Q: What does GGA-PBE give for CaLa2Sc in P-3m1?
A: The density of states within about 0.2 eV of the Fermi level is 1.456 states/eV per atom and the mean Fermi velocity is 1.876 10⁵ m/s.

Task: estimate the MACE-MPA-0+D3(BJ) (machine-learned potential) result for In2GaAl3N6 in P31m.
Answer: lowest optical phonon at the zone centre (negative if imaginary) 134.3 cm⁻¹

Q: What does GGA-PBE give for ordered Ba0.5Sr0.5ZrO3 in P4/mmm?
A: The density is 5.619 g/cm³, the mean distance to the nearest neighbour is 2.275 Å, the lattice constant a is 5.949 Å, the lattice constant c is 4.204 Å and the mean distance from the Zr site to its 6 nearest neighbours is 2.103 Å.

Q: What does r²SCAN+D3(BJ) give for InBNP in P-6m2?
A: The energy of formation is 0.29 eV/atom.